Computed values

PBEsol run on Co2Cu2In3Sb3 (P3m1, no. 156) finished: lattice constant a = 4.125 Å, lattice constant c = 12.84 Å, density = 8.374 g/cm³, mean distance to the nearest neighbour = 2.567 Å, shortest distance between two atoms = 2.449 Å
HSE06 run on Zn4Cu2Mg (R-3m, no. 166) (remark: doubtful: it includes the strain energy of another functional's geometry) finished: energy of formation = -0.07 eV per atom
r²SCAN+SOC run on GaAu (P6_3/mmc, no. 194), (11-20) facet, 3.8 Å thick film finished: theoretical band gap = 0.00 eV [observed: bulk GaAu (B31, Pnma): band gap = 0 eV (a metal, no gap)]
PBEsol run on Al2GaAuLa, slab model of the (100) surface, ~9 Å slab cut parallel to {100} of the tetragonal parent structure, with Zn occupying the outermost Al sites finished: density of states within about 0.2 eV of the Fermi level = 0.571 states/eV per atom
r2SCAN run on PbSe2 (I4/mcm, no. 140), tungsten substitutional on lead, 1 of 8 replaced (remark: doubtful: it includes the strain energy of another functional's geometry) finished: substitution energy = 3.37 eV
r2SCAN run on La3YSb3Bi (Immm, no. 71) finished: density = 6.516 g/cm³, mean distance to the nearest neighbour = 3.213 Å, lattice constant a = 6.505 Å, lattice constant b = 6.510 Å, lattice constant c = 12.99 Å, mean distance from La to its 6 nearest neighbours = 3.261 Å
PBEsol run on MoV2B4 (Immm, no. 71), (100) facet, 4.5 Å thick film finished: density of states within about 0.2 eV of the Fermi level = 0.348 states/eV per atom
HSE06 run on V3SiC (Pnma, no. 62) finished: density of states within about 0.4 eV of the Fermi level = 0.416 states/eV per atom
r²SCAN+rVV10 run on HfFeGe (P4/nmm), (001) surface, 6.2 Å film finished: ionization potential = 3.63 eV
TM run on BaScP2O8 (P-3m1), neutral Li interstitial, 36-atom cell finished: density of states within about 0.4 eV of the Fermi level = 0.633 states/eV per atom
r2SCAN run on AuPd2V (R3m, no. 160), (11-20) facet, 5.5 Å thick film (remark: doubtful) finished: net moment = 0.09 μB per atom
DD-RSH-CAM run on Zn3Cd4S7 (Imm2, no. 44) finished: theoretical widest gap near the Fermi level = 2.785 eV, theoretical gap between filled and empty levels = 2.785 eV
r²SCAN+rVV10 run on SnSb2Te4 (R-3m), Ru substituting for Sb, 1 in 8 finished: lattice constant a = 4.291 Å, lattice constant c = 41.13 Å, mean distance from the doped site to its 6 nearest neighbours = 2.735 Å, change in volume per atom = -4.128 %
r²SCAN+SOC run on Ir4BaGe6 (I-42m, no. 121), neutral germanium vacancy (site 1 of 2), supercell of 33 atoms finished: density of states within about 0.4 eV of the Fermi level = 0.264 states/eV per atom
optB86b-vdW run on AgMg3Ba2 (R-3m, no. 166), cesium substitutional on barium, 1 of 8 replaced finished: density of states within about 0.4 eV of the Fermi level = 0.833 states/eV per atom
r²SCAN+D3(BJ) run on ordered Sb2S0.5Se1.5Te (Cm, no. 8) finished: lattice constant a = 7.080 Å, lattice constant b = 4.088 Å, lattice constant c = 19.66 Å
r²SCAN+rVV10 run on In2Ga2PAs3 (Pm), neutral In vacancy (site 3 of 4), 32-atom cell, from the pure elements (remark: doubtful) finished: defect formation energy = 3.63 eV
AM05 run on Ni3Ru5 (P3m1, no. 156), copper substitutional on ruthenium (site 2 of 5), with 5% copper (remark: doubtful) finished: net spin moment of the cell = 0.790 μB
MS-B86bl run on ordered Sc0.25In0.5Al0.25N (Amm2, no. 38), zirconium substitutional on scandium, 1 of 4 replaced finished: theoretical widest gap near the Fermi level = 1.283 eV, theoretical gap between filled and empty levels = 0.000 eV
HSE06 run on In2GeSTe2 (I4mm), (110) surface, 5.9 Å film (remark: doubtful: it includes the strain energy of another functional's geometry) finished: surface energy = 0.07 J/m²
r2SCAN run on TaCaSrBaO6 (Cm, no. 8) finished: density = 6.022 g/cm³, mean distance to the nearest neighbour = 2.138 Å, lattice constant a = 10.27 Å, lattice constant b = 5.933 Å, lattice constant c = 5.997 Å, β of the conventional cell = 125.1 °
AM05 run on Ti2NbSi3C6 (P3m1, no. 156), indium substitutional on titanium (site 1 of 2), 1 of 6 replaced finished: density of states within about 0.4 eV of the Fermi level = 0.198 states/eV per atom
r²SCAN+rVV10 run on W3Nb (P4_2/mmc, no. 131), tin substitutional on niobium, 1 of 8 replaced finished: substitution energy = 1.25 eV
r2SCAN run on Y2Cu2O5 (C2/m), (100) surface, 5.7 Å film finished: surface energy = 0.85 J/m²
MACE-MPA-0 (machine-learned potential) run on V4Mo5 (C2/m) (remark: without LO-TO splitting) finished: top optical phonon = 275 cm⁻¹
r²SCAN+D4 run on Bi2UO6 (P-3m1, no. 164), (11-20) facet, 5.8 Å thick film (remark: doubtful: it includes the strain energy of another functional's geometry) finished: surface energy = 0.62 J/m²
PBEsol run on Rh6SrSiAs3 (P-6m2, no. 187), neutral rhodium vacancy (12-fold site), 33-atom cell, chemical potentials of the pure elements finished: defect formation energy = 1.54 eV
r2SCAN run on BeAs2 (P2_1/c, no. 14), neutral arsenic vacancy (site 1 of 4), 48-atom host supercell, As-rich regime finished: defect formation energy = 2.97 eV
PBEsol run on β-Y2Si2O7 (C2/m), Li substituting for Si, 1 in 6 finished: net spin moment of the cell = 3 μB, largest spin moment on one atom = 0.554 μB
PBEsol run on MnCoPtAl (F-43m), (110) surface, 6.3 Å film finished: work function = 4.80 eV
rVV10 run on HfAg2Cl6 (P-31m, no. 162), two-dimensional structure, thickness of 4 layers finished: cleavage energy = 0.25 J/m²
HSE06 run on Ca3Zn (Pnma) finished: density of states within about 0.4 eV of the Fermi level = 0.796 states/eV per atom